Computed values

Formula; Symmetry; System; Theory; Remark; Result
trigonal In3 Ni2; P-3m1; -; RPBE; not checked against measurements; "electron-phonon coupling constant λ 0.181; transport electron-phonon coupling constant λ_tr (along a) 0.197; transport electron-phonon coupling constant λ_tr (along c) 0.182; logarithmic average phonon energy ω_log 12.7 meV"
tetragonal Mo1 Si2; I4/mmm; brittle cleavage parallel to the (101) crystallographic plane, C11b, Si termination on both faces, layer spacing 0.98 Å at the cleavage plane; r2SCAN+rVV10 on r2SCAN geometries; not checked against measurements; "relaxed work of separation (both faces together, in the 1×1 cell) 5.22 J/m²; rigid work of separation (both faces together, unrelaxed) 5.56 J/m²; peak traction (in rigid separation, estimated at r2SCAN's peak opening) 40.3 GPa"